1. cubic Y₄P₂Se₃ (P4̄3m): PBE mean electron effective mass 0.21 m_e
2. Sn2SeTe (C2/m), sheet, 2 layers: rev-vdW-DF2 mean electron effective mass 0.12 m_e
3. monoclinic magnesium tin oxide MgSn₅O₆ (Pm): LDA mean electron effective mass 0.36 m_e
4. monoclinic calcium magnesium oxide CaMgO₄ (P2₁/c): PBEsol (remark: doubtful) mean electron effective mass 1.94 m_e
5. 3R-WS₂, nanosheet, 3 layers: LDA (remark: doubtful) mean electron effective mass 0.31 m_e
6. orthorhombic ordered Sn₀.₅Si₀.₅O₂ (C222₁): PBEsol mean electron effective mass 0.54 m_e
7. monoclinic ordered ThSe₁.₅S₁.₅ (Pm): LDA mean electron effective mass 0.51 m_e
8. cubic titanium palladium platinum silicide Ti₄PdPt₃Si₄ (P4̄3m): rVV10 mean electron effective mass 0.52 m_e